Computed values

With HSE06, we obtain for Mg2SnSiN4 (I-42m, tetragonal) (-4.5% uniaxial strain along [100], other dimensions held) a calculated Eg (direct) of 3.523 eV.